1. Cs2HOCl (P21/m): r2SCAN+rVV10 calculated minimum direct energy gap 4.401 eV